Calculated properties

- PaOBr3 in C2/m: r2SCAN+rVV10 field gradient Vzz (Pa) -29.3 ×10²¹ V/m², field gradient's asymmetry (Pa) 0.44, field gradient Vzz (O) 0.21 ×10²¹ V/m², field gradient's asymmetry (O) 1, quadrupole coupling size (O) 0.129 MHz, highest NQR line (O) 0.034 MHz
- orthorhombic AlLaBa₂S₅ in No. 36: r2SCAN+rVV10 theoretical least direct gap 2.58 eV